DFT results

| Crystal | Symmetry | Functional | Result |
|---|---|---|---|
| Sb₅(PO₄)₆ | P1 | r²SCAN | number of 5s electrons per antimony atom in filled states 1.4; Sb 5s-band center vs. VBM (occupied states) -7.48 eV; number of 5p electrons per antimony atom in filled states 1.3; Sb 5p-band center vs. VBM (occupied states) -6.41 eV; number of 3p electrons per phosphorus atom in filled states 1.0; P 3p-band center vs. VBM (occupied states) -6.86 eV |
| MgRuRh₆ | P4/mmm | r²SCAN | DOS at EF 0.86 per eV per atom |
| Dy2NiMnO6 | P21/c | r2SCAN+U | bulk modulus B 198 GPa |
| C3H8O6P2Zn | P21/c | r2SCAN+rVV10 | second-order elastic constant C44 9.9 GPa; second-order elastic constant C55 20.4 GPa; second-order elastic constant C66 19.8 GPa; second-order elastic constant C15 -2.2 GPa; second-order elastic constant C25 -5.3 GPa; second-order elastic constant C35 -17.5 GPa |